DFT results

LaTe3 (space group Cmcm, #63) by rev-vdW-DF2 -> density 6.75 g cm⁻³, E_compound − E_competing phases -7 meV per atom, Fermi-level density of states 0.25 per eV per atom [observed: density = 6.88 g/cm³ (orthorhombic (pseudotetragonal))]
RbScI3 (space group P63/mmc, #194) by r2SCAN+rVV10 -> density 4.43 g cm⁻³, E_compound − E_competing phases 10 meV per atom, cohesive energy (E_coh) 3.35 eV/atom, Fermi-level density of states 0.41 per eV per atom
CsMnBrCl3 (space group R3, #146) by r2SCAN+U+rVV10 -> density 3.39 g cm⁻³, E_compound − E_competing phases 98 meV per atom
Co2AlB (space group Fm-3m, #225) by DFT-r2SCAN -> density 6.92 g cm⁻³, E_compound − E_competing phases 359 meV per atom, cohesive energy (E_coh) 4.86 eV/atom, Fermi-level density of states 0.30 per eV per atom
KBaVS4 (space group P21/m) by DFT-PBE -> density 2.84 g cm⁻³, E_compound − E_competing phases -53 meV per atom, cohesive energy (E_coh) 4.32 eV/atom
NaBiNi2O6 (space group P312, #149) by DFT-r2SCAN -> density 5.56 g cm⁻³, E_compound − E_competing phases 105 meV per atom, cohesive energy (E_coh) 4.08 eV/atom
RbAuO2 (space group Cmcm, #63) by r2SCAN+rVV10 -> density 6.34 g cm⁻³, E_compound − E_competing phases -99 meV per atom, cohesive energy (E_coh) 3.48 eV/atom [observed: density = 6.2 g/cm³ (KCuO2 type, X-ray diffraction)]
GdCr(NH2)6 (space group R-3, #148) by r2SCAN+rVV10 -> density 3.24 g cm⁻³, E_compound − E_competing phases 37 meV per atom, cohesive energy (E_coh) 3.78 eV/atom
hexagonal MnTe by DFT-r2SCAN -> density 6.19 g cm⁻³, E_compound − E_competing phases 28 meV per atom, cohesive energy (E_coh) 3.31 eV/atom [observed: density = 6 g/cm³ (hexagonal, 298 K), cohesive energy = 585 kJ/mol (heats of formation)]
AlCl2F (space group Cmc21, #36) by optB86b-vdW -> density 1.82 g cm⁻³, E_compound − E_competing phases 132 meV per atom
Cs2Au2SnS4 (space group Fddd, #70) by DFT-PBE -> density 5.02 g cm⁻³, E_compound − E_competing phases -22 meV per atom, cohesive energy (E_coh) 3.28 eV/atom
K3Au3Sb2 (space group R-3m) by r2SCAN+rVV10 -> density 6.71 g cm⁻³, E_compound − E_competing phases -31 meV per atom, cohesive energy (E_coh) 2.98 eV/atom
Mg5In (space group Cm, #8) by DFT-r2SCAN -> density 2.83 g cm⁻³, E_compound − E_competing phases 39 meV per atom, cohesive energy (E_coh) 1.86 eV/atom, Fermi-level density of states 0.37 per eV per atom
Na3MgNbO5 (space group P-1) by DFT-r2SCAN -> density 3.93 g cm⁻³, E_compound − E_competing phases 34 meV per atom, cohesive energy (E_coh) 5.07 eV/atom
NaCd2 (space group Fd-3m, #227) by DFT-r2SCAN -> density 5.60 g cm⁻³, cohesive energy (E_coh) 1.20 eV/atom, Fermi-level density of states 0.26 per eV per atom
NiFe2O4 (space group R3m, #160) by r2SCAN+U -> density 5.25 g cm⁻³ [observed: NiFe2O4 (trevorite, Fd-3m): density = 5.35 g/cm³]
Ag2Se (space group Fm-3m, #225) by DFT-HSE06 -> density 7.39 g cm⁻³ [observed: Ag2Se (naumannite, P212121): density = 8.24 g/cm³ (calculated from X-ray cell)]
MgBe3C2 (space group P4/nmm) by r2SCAN+rVV10 -> density 2.66 g cm⁻³, E_compound − E_competing phases 101 meV per atom, cohesive energy (E_coh) 4.94 eV/atom
TlNb2O4N (space group P21/m) by r2SCAN+rVV10 -> density 6.25 g cm⁻³, E_compound − E_competing phases 52 meV per atom, cohesive energy (E_coh) 6.20 eV/atom
TaCCl6F2 (space group P1, #1) by r2SCAN+rVV10 -> density 3.19 g cm⁻³, E_compound − E_competing phases 63 meV per atom, cohesive energy (E_coh) 4.06 eV/atom
La7Ni3 (space group P63mc) by DFT-r2SCAN -> density 6.71 g cm⁻³, E_compound − E_competing phases -7 meV per atom, cohesive energy (E_coh) 4.35 eV/atom, Fermi-level density of states 0.95 per eV per atom
CoMnIn2O6 (space group R3, #146) by r2SCAN+U -> density 6.59 g cm⁻³, E_compound − E_competing phases 50 meV per atom
CsZnRh2Te6 (space group P-31m, #162) by DFT-r2SCAN -> density 5.43 g cm⁻³, E_compound − E_competing phases 158 meV per atom, cohesive energy (E_coh) 3.13 eV/atom, Fermi-level density of states 0.42 per eV per atom
CrGeO4 (space group C2/m, #12) by r2SCAN+U -> density 5.52 g cm⁻³, E_compound − E_competing phases 32 meV per atom, Fermi-level density of states 0.02 per eV per atom
Sr4Mg2PdGe3 (space group Immm) by DFT-r2SCAN -> density 4.39 g cm⁻³, E_compound − E_competing phases 170 meV per atom, cohesive energy (E_coh) 3.14 eV/atom, Fermi-level density of states 0.76 per eV per atom
K2Ni3Se4 (space group Fmmm, #69), NSP calculation by DFT-PBE -> density 4.32 g cm⁻³, cohesive energy (E_coh) 3.58 eV/atom
FeF3 (space group Cmcm, #63) by DFT-r2SCAN -> density 3.46 g cm⁻³, E_compound − E_competing phases 97 meV per atom, cohesive energy (E_coh) 4.35 eV/atom [observed: FeF3 (R-3c): cohesive energy = 4.25 eV per atom (heats of formation); FeF3 (hexagonal): density = 3.52 g/cm³]
Fe3Zn (space group P4/mmm, #123) by DFT-r2SCAN -> density 8.00 g cm⁻³, cohesive energy (E_coh) 3.85 eV/atom, Fermi-level density of states 0.511 per eV per atom
BaMgPt (space group P4/nmm, #129) by DFT-PBE -> density 7.16 g cm⁻³, E_compound − E_competing phases -48 meV per atom, cohesive energy (E_coh) 3.68 eV/atom, Fermi-level density of states 0.32 per eV per atom
Ca2La3Pb3I (space group P63/mcm, #193) by DFT-PBE -> density 6.94 g cm⁻³, E_compound − E_competing phases 20 meV per atom, cohesive energy (E_coh) 3.72 eV/atom, Fermi-level density of states 0.26 per eV per atom
PdAuPb (space group Pnma, #62) by DFT-r2SCAN -> density 14.12 g cm⁻³, cohesive energy (E_coh) 3.62 eV/atom, Fermi-level density of states 0.31 per eV per atom
Ba2Cu3O4Cl2 (space group I4/mmm, #139) by DFT-r2SCAN -> density 4.66 g cm⁻³, E_compound − E_competing phases -2 meV per atom, cohesive energy (E_coh) 4.48 eV/atom